crystal  symmetry  case  lab value  theory  remark  result
trigonal LiIO<sub>3</sub>  P3  Vac<sub>I</sub><sup>×</sup>, 30 atoms per supercell, pure elements as reference  -  DFT (r2SCAN)  -  E<sub>f</sub> 7.1 eV
Sr3CaGe2S8  C2  -  -  PET-OMat-S (machine-learned potential)  -  ΔE<sub>f</sub> -1.4 eV per atom
cubic GaIn<sub>8</sub>Pt<sub>3</sub>  Pm-3m  -  -  rev-vdW-DF2  -  mean density of states in a window of roughly ±0.4 eV centred on E<sub>F</sub> 0.342 states/eV per atom
orthorhombic Au<sub>4</sub>Tl<sub>2</sub>S<sub>3</sub>  Pmmn  -  Au4Tl2S3 (phase not stated): band gap 1.63 eV (direct)  hybrid DFT (HSE06)  -  computed largest spacing between adjacent energy levels near the Fermi level 1.682 eV; computed electronic gap between occupied and empty levels 1.682 eV
monoclinic AlGa<sub>2</sub>InO<sub>6</sub>(001) surface  C2/c  5.2 Å thick layer  -  DFT (r2SCAN)  -  ionisation energy 7.2 eV
Zr4Co7Ge6  Im-3m  neutral Ge vacancy, 34-atom cell  -  DFT (r2SCAN)  -  mean density of states in a window of roughly ±0.4 eV centred on E<sub>F</sub> 0.584 states/eV per atom
Y2AgSe  Cmcm  (001) surface, 6.2 Å film  -  hybrid DFT (HSE06)  -  WF 3.0 eV
MgHg2SSe2  Cmc21  Bi substituting for Hg, 1 in 12  -  hybrid DFT (HSE06)  doubtful: it includes the strain energy of another functional's geometry  energy of substitution 1.5 eV
rhombohedral Al<sub>3</sub>PtCa<sub>2</sub>  R-3m  Mg<sub>Ca</sub>, x_Mg = 6.25%  -  DFT-PBEsol  -  mean density of states in a window of roughly ±0.4 eV centred on E<sub>F</sub> 0.456 states/eV per atom
rhombohedral PtIr<sub>3</sub>(11-20) surface  R-3m  4.1 Å thick layer  -  hybrid DFT (HSE06)  doubtful: it includes the strain energy of another functional's geometry  γ<sub>surf</sub> 2.9 J/m²
CaWO4  C2/c  Zn substituting for W, 1 in 4  -  AK13  -  net μ<sub>spin</sub> per cell 4 μB; largest local spin magnetic moment μ<sub>spin</sub> 0.752 μB
monoclinic AlZnVTi<sub>3</sub>C<sub>2</sub>  Cm  -  -  MACE-MPA-0 (machine-learned potential)  -  atomic volume 13 Å^3/atom
SiGe  Fmmm  (100) surface, 13.7 Å film, hydrogen-capped  -  BEEF-vdW  -  EA 4.1 eV
tetragonal Co<sub>2</sub>MgP<sub>2</sub>  I4/mmm  Pd<sub>Co</sub>, sublattice concentration 1/10  -  DFT (LDA)  -  mean density of states in a window of roughly ±0.4 eV centred on E<sub>F</sub> 0.572 states/eV per atom
La2YSb2  P4/mbm  Ga substituting for Sb, 1 in 16  -  SG4  -  mean density of states in a window of roughly ±0.4 eV centred on E<sub>F</sub> 0.896 states/eV per atom
tetragonal Al<sub>2</sub>GeS(110) surface  I-42d  9.9 Å thick layer  -  DFT-PBEsol  -  EA 4.6 eV
orthorhombic HgSe(100) surface  Pmmn  4.3 Å thick layer  HgSe (F-43m): ionisation energy 5.8 eV (photoelectric threshold)  HISS+SOC  -  ionisation energy 6.3 eV
rhombohedral Sn<sub>2</sub>VS<sub>6</sub>  R-3  -  -  rVV10  -  bulk modulus B<sub>0</sub> 41 GPa
tetragonal AlW<sub>4</sub>Ta<sub>5</sub>  P4/mmm  -  -  DFT (r2SCAN)  -  ΔE<sub>f</sub> -0.1 eV per atom
trigonal PdHfGe  P31m  -  -  hybrid DFT (HSE06)  -  mean density of states in a window of roughly ±0.4 eV centred on E<sub>F</sub> 0.236 states/eV per atom
orthorhombic MgCaC<sub>3</sub>  Pmn2<sub>1</sub>  -  -  DFT (r2SCAN)  -  hole conductivity effective mass (directional harmonic mean) 1.196 mₑ; G<sub>VRH</sub> 29.80 GPa; Young's modulus (Voigt–Reuss–Hill average) 79.08 GPa; isotropic Poisson ratio (VRH) 0.327; v<sub>L</sub> (polycrystal) 7.119 km s⁻¹; v<sub>t</sub> (polycrystal) 3.610 km s⁻¹
monoclinic ZrSi<sub>2</sub>  C2/c  -  -  DFT-PBEsol  -  mean density of states in a window of roughly ±0.4 eV centred on E<sub>F</sub> 0.260 states/eV per atom
In3Se4  R-3m  P substituting for Se (3-fold site), 1 in 16  -  DFT (LDA)  -  mean density of states in a window of roughly ±0.4 eV centred on E<sub>F</sub> 0.145 states/eV per atom
orthorhombic CoLaGe<sub>2</sub>Si  Fmm2  -  -  DFT-PBEsol  -  mean density of states in a window of roughly ±0.4 eV centred on E<sub>F</sub> 0.370 states/eV per atom; G<sub>VRH</sub> 67.92 GPa; Young's modulus (Voigt–Reuss–Hill average) 169.7 GPa; isotropic Poisson ratio (VRH) 0.249; v<sub>L</sub> (polycrystal) 5.378 km s⁻¹; v<sub>t</sub> (polycrystal) 3.107 km s⁻¹